First-principles data

Crystal & Symmetry & Functional & Average distance from the Sn site to its 10 nearest neighbors [Å] \\
\hline
monoclinic Mg$_{10}$Al$_3$Sn & Cm & PBE & 3.054 \\
WSnSi & Cm & r2SCAN & 2.867 \\